Calculated properties

A free-standing (0001) slab, 1.49 nm thick, of hexagonal Ru (elemental ruthenium) (space group P6₃/mmc) (7-monolayer film, J ∥ [11̄00], 300 K) was studied in RPBE on rescaled r²SCAN geometries (remark: not checked against measurements), where its ballistic Landauer conductance per width equals 30.0 G₀/nm, its area-normalized ballistic conductance equals 1.54 ×10¹⁵ S/m², its Sharvin conductance per unit area relative to the bulk value equals 1.11 and its (σ/τ)/(σ/τ)_bulk at equal constant τ equals 0.908.